First-principles data

bare (110) face of InP, surface In atom (bonded to 3 P, and to Si of the adsorbate; 0.2 Å below the adsorbate-free surface's top heavy atom) beside the adsorbed product of the step Si2Cl6 → SiCl3* + SiCl3* (SiCl3 = trichlorosilyl), adsorption density 0.68 nm⁻²; r²SCAN+rVV10 (remark: the product may have lower forms); shortest bond length In-P 2.53 Å; longest bond length In-P 2.69 Å; bond length In-Si (to the adsorbate) 2.62 Å